Crystal  Symmetry  Case  Method  Result
rhombohedral BaNiGa2  R-3m  (11-20) surface plane, 10.4 Å thick film  r2SCAN  γ_surf 0.84 J m-2
NiAu4Zn3  P4/mmm  -  PBEsol  E_f -0.16 eV/atom